Simulation summary

HfWSi (Pnma), (100) surface plane, 3.4 Å film / DFT (r2SCAN) / D(E) averaged from about 0.2 eV below to about 0.2 eV above EF: 0.837 states/eV per atom
TiVAs (P4/nmm), (101) surface plane, 9.5 Å film / SOGGA / D(E) averaged from about 0.2 eV below to about 0.2 eV above EF: 0.989 states/eV per atom
TiHfTaSe6 (Cm), sheet, 1 layer / r2SCAN+D3(BJ)+SOC / D(E) averaged from about 0.2 eV below to about 0.2 eV above EF: 0.409 states/eV per atom
NiAlP, (110) film, about 12 Å thick (on the ordered crystal's own axes) / DFT-PBEsol / D(E) averaged from about 0.2 eV below to about 0.2 eV above EF: 0.206 states/eV per atom
YPtAg2 (I4/mmm), (100) surface plane, 6.0 Å film / WC / D(E) averaged from about 0.2 eV below to about 0.2 eV above EF: 0.585 states/eV per atom
Ti3Mo2Pt (P4/mmm), (110) surface, 4.4 Å film / hybrid DFT (HSE06) / D(E) averaged from about 0.2 eV below to about 0.2 eV above EF: 1.050 states/eV per atom
TiTa2W2Mo4 (C2/m), (100) surface plane, 12.8 Å film / vdW-DF3-opt2 / D(E) averaged from about 0.2 eV below to about 0.2 eV above EF: 0.780 states/eV per atom
Ti2WAl (P4/mmm), (110) surface, 9.1 Å film / DFT-PBEsol / D(E) averaged from about 0.2 eV below to about 0.2 eV above EF: 0.967 states/eV per atom
YPt2In (P21/m), (010) surface plane, 4.4 Å film / SOGGA (remark: doubtful) / D(E) averaged from about 0.2 eV below to about 0.2 eV above EF: 0.434 states/eV per atom
Fe3Co2Ni3 (P4mm), (110) surface plane, 6.9 Å film / DFT (r2SCAN) / D(E) averaged from about 0.2 eV below to about 0.2 eV above EF: 0.800 states/eV per atom / DOS spin polarization near EF: -61.14 % / largest local magnetic moment (spin contribution): 3.259 μB
KTmS2 (R-3m), (11-20) surface plane, 6.0 Å film / DFT-PBEsol / D(E) averaged from about 0.2 eV below to about 0.2 eV above EF: 1.869 states/eV per atom / DOS spin polarization near EF: -95.38 % / largest local magnetic moment (spin contribution): 1.677 μB
WSb2S (C2/m), (010) surface plane, 7.9 Å film / hybrid DFT (HSE06) / D(E) averaged from about 0.2 eV below to about 0.2 eV above EF: 0.424 states/eV per atom
NbIr4Al5 (P4/mmm), (110) surface, 8.4 Å film / hybrid DFT (HSE06) / D(E) averaged from about 0.2 eV below to about 0.2 eV above EF: 0.298 states/eV per atom
Pt8Sn (I4/mmm), (100) surface plane, 8.4 Å film / optB88-vdW (remark: doubtful) / D(E) averaged from about 0.2 eV below to about 0.2 eV above EF: 1.208 states/eV per atom
MoNi2Si2 (P4/mbm), (100) surface plane, 13.4 Å film / DFT (LDA) / D(E) averaged from about 0.2 eV below to about 0.2 eV above EF: 0.494 states/eV per atom
SrPtCuAl5 (Imm2), (010) surface, 18.2 Å film / BEEF-vdW / D(E) averaged from about 0.2 eV below to about 0.2 eV above EF: 0.309 states/eV per atom
ZrIr (Cmcm), (001) surface plane, 8.6 Å film / DFT (r2SCAN) / D(E) averaged from about 0.2 eV below to about 0.2 eV above EF: 0.710 states/eV per atom
CsCo2S2 (I4/mmm), (100) surface plane, 3.7 Å film / DFT-PBEsol / D(E) averaged from about 0.2 eV below to about 0.2 eV above EF: 0.917 states/eV per atom / DOS spin polarization near EF: -53.88 % / largest local magnetic moment (spin contribution): 0.436 μB
RhIn4 (P4/mmm) / DFT (r2SCAN) / D(E) averaged from about 0.2 eV below to about 0.2 eV above EF: 0.499 states/eV per atom
BaInP (P4/nmm) / HSEsol+SOC / D(E) averaged from about 0.2 eV below to about 0.2 eV above EF: 0.177 states/eV per atom
RhSn4 (P4/nbm) / DFT-PBEsol / D(E) averaged from about 0.2 eV below to about 0.2 eV above EF: 0.378 states/eV per atom / modulus of rigidity (Hill average): 31.36 GPa / Hill Young's modulus EH: 82.55 GPa / C11: 119.7 GPa / C12: 57.17 GPa / C13: 59.79 GPa
ErIr2Si2 (I4/mmm), (100) surface, 4.0 Å film / hybrid DFT (HSE06) (remark: doubtful) / D(E) averaged from about 0.2 eV below to about 0.2 eV above EF: 0.564 states/eV per atom
ScHfN2 (R-3m), (11-20) surface, 6.3 Å film / DFT (r2SCAN) (remark: doubtful) / D(E) averaged from about 0.2 eV below to about 0.2 eV above EF: 0.634 states/eV per atom
Co3Cu (R-3m), (11-20) surface, 3.7 Å film / HISS (remark: doubtful: the cells may be in different spin or electronic states, so their differences needn't come from the stated change) / D(E) averaged from about 0.2 eV below to about 0.2 eV above EF: 0.168 states/eV per atom / DOS spin polarization near EF: 12.80 % / largest local magnetic moment (spin contribution): 2.340 μB
Hf3MoRu2, (110) film, about 11 Å thick / hybrid DFT (HSE06) / D(E) averaged from about 0.2 eV below to about 0.2 eV above EF: 0.651 states/eV per atom
NbWMo3 (I4mm) / DFT-PBEsol / D(E) averaged from about 0.2 eV below to about 0.2 eV above EF: 0.485 states/eV per atom
Nb3MoCN2 (Immm), (100) surface plane, 10.9 Å film / HISS / D(E) averaged from about 0.2 eV below to about 0.2 eV above EF: 0.300 states/eV per atom
BaZrIr (P4/nmm), (100) surface plane, 9.3 Å film / r2SCAN+SOC / D(E) averaged from about 0.2 eV below to about 0.2 eV above EF: 1.113 states/eV per atom
Co2PtSi2, (100) film, about 13 Å thick (on the ordered crystal's own axes), with Ru for the outermost Co / DFT-PBEsol / D(E) averaged from about 0.2 eV below to about 0.2 eV above EF: 0.659 states/eV per atom
NbTe2 (P-6m2), sheet, 2 layers / HSE06+D3(BJ) / D(E) averaged from about 0.2 eV below to about 0.2 eV above EF: 0.793 states/eV per atom
Pd4Au3Sn (I4/mmm), (100) surface plane, 6.3 Å film / rev-vdW-DF2 / D(E) averaged from about 0.2 eV below to about 0.2 eV above EF: 0.366 states/eV per atom
Pt5In (C2/m), (010) surface plane, 8.5 Å film / DFT (r2SCAN) / D(E) averaged from about 0.2 eV below to about 0.2 eV above EF: 1.146 states/eV per atom